Computed values

* diamond cubic Si [Fd-3m], Bi on Si's site next to C on Si's site, charge 0, spin 1/2, about C3v symmetry, nucleus: Si with 4 Si at 2.35 to 2.36 Å, 9.35 Å from the atom with the most spin, mean of 3 alike: DFT-HSE06 net unpaired spin inside the atomic Voronoi polyhedron 0.004 electrons, site-projected net spin of s character (PAW sphere) 0.001 electrons
* monoclinic HfO2, Mg_Hf–Nb_Hf center, charge -2, spin 1/2, about C1 symmetry, nucleus: Hf with 7 O at 2.05 to 2.25 Å, 3.39 Å from the atom with the most spin: r2SCAN on HSE06 geometries net unpaired spin inside the atomic Voronoi polyhedron 0.009 electrons
* 4H-SiC [P6_3mc, no. 186], C-on-Si antisite neighboring a vanadium-for-Si substitution, 4H polytype, charge 0, spin 1/2, on the quasi-cubic site of Si and the quasi-cubic site of Si, about C1 symmetry, nucleus: Si with 4 C at 1.87 to 1.89 Å, 3.15 Å from the atom with the most spin: DD-PBE0 on HSE06 geometries net unpaired spin inside the atomic Voronoi polyhedron 0.009 electrons
* ordered Hf0.5Zr0.5O2 [Pc, no. 7], F_O–Sr_Hf center, polar orthorhombic phase, Hf and Zr in alternate (001) planes, charge 0, spin 1/2, on the O site with 2 Hf and 1 Zr at a mean 2.11 Å, about C1 symmetry, nucleus: Hf with 7 O at 2.01 to 2.25 Å, 2.19 Å from the atom with the most spin: r2SCAN on HSE06 geometries (remark: this charge is never the stable one; the defect's images may have set the spin's place) net unpaired spin inside the atomic Voronoi polyhedron -0.017 electrons
* A-La2O3, N_O–Si_La center, charge +1, spin 1/2, on the O site with 6 La at a mean 2.73 Å, about Cs symmetry, nucleus: La with 6 O at 2.35 to 2.88 Å and 1 N at 2.75 Å, 2.75 Å from the atom with the most spin, mean of 2 alike: r2SCAN on HSE06 geometries (remark: this charge is never the stable one) net unpaired spin inside the atomic Voronoi polyhedron -0.004 electrons
* diamond (C), As_C–C_i center, charge 0, spin 1/2, about Cs symmetry, nucleus: C with 3 C at 1.40 to 1.45 Å and 1 As at 1.81 Å, 1.4 Å from the atom with the most spin: r2SCAN on HSE06 geometries (remark: its atoms moved far from the named sites) net unpaired spin inside the atomic Voronoi polyhedron -0.005 electrons
* sapphire (Al2O3), Y_Al–Y_Al center, charge +1, spin 1/2, about C1 symmetry, nucleus: Y with 9 O at 2.03 to 2.88 Å, part of the defect, 2.51 Å from the atom with the most spin: r2SCAN on HSE06 geometries net unpaired spin inside the atomic Voronoi polyhedron -0.004 electrons
* zinc-blende GaAs [F-43m], Na on Ga's site, charge -1, spin 1/2, about C3v symmetry, nucleus: Ga with 4 As at 2.41 to 2.47 Å, 6.71 Å from the atom with the most spin, mean of 3 alike: DFT-HSE06 net unpaired spin inside the atomic Voronoi polyhedron 0.004 electrons, p contribution to the site's PAW-sphere spin magnetisation 0.004 electrons
* zincblende InP [F-43m, no. 216], point defect Mn_In, charge -1, spin 5/2, about Td symmetry, nucleus: P with 4 In at 2.55 to 2.57 Å, 4.89 Å from the atom with the most spin, mean of 12 alike: DFT-HSE06 net unpaired spin inside the atomic Voronoi polyhedron 0.001 electrons
* wurtzite AlN [P6_3mc, no. 186], Be_Al–Zr_Al center, charge +1, spin 1/2, about C1 symmetry, nucleus: Zr with 5 N at 2.02 to 2.90 Å, part of the defect, 3.79 Å from the atom with the most spin: DFT-HSE06 net unpaired spin inside the atomic Voronoi polyhedron -0.001 electrons, integrated d spin density inside the atomic PAW sphere -0.001 electrons
* monoclinic ZrO2 [P21/c], Cl on O's site next to Ta on Zr's site, charge +1, spin 1/2, on the O site with 3 Zr at a mean 2.09 Å, about C1 symmetry, nucleus: Zr with 7 O at 2.04 to 2.32 Å, 4.0 Å from the atom with the most spin: DFT-HSE06 net unpaired spin inside the atomic Voronoi polyhedron 0.017 electrons, site-projected net spin of s character (PAW sphere) 0.001 electrons, integrated d spin density inside the atomic PAW sphere 0.012 electrons
* zincblende Si0.5Ge0.5, point defect Nb_Si, an ordered alloy, charge 0, spin 1/2, about D2d symmetry, nucleus: Ge with 3 Si at 2.39 to 2.40 Å and 1 Nb at 2.54 Å, 2.54 Å from the atom with the most spin, mean of 4 alike: DD-PBE0 on HSE06 geometries net unpaired spin inside the atomic Voronoi polyhedron 0.012 electrons
* rutile SnO2, point defect Cd_Sn, charge +1, spin 3/2, about C1 symmetry, nucleus: Sn with 6 O at 2.05 to 2.07 Å, 3.77 Å from the atom with the most spin, mean of 2 alike: PBEsol on HSE06 geometries (remark: another electronic state than HSE06's) net unpaired spin inside the atomic Voronoi polyhedron 0.000 electrons